Calculated properties

Crystal; Space group; Theory; Remark; Result
ordered In0.5Ga0.25Al0.25P; R3m; DFT (r2SCAN); -; volume 23.0 Å³/atom
YPdZn4; R3m; hybrid DFT (HSE06); without LO-TO splitting; highest zone-center phonon 260 cm-1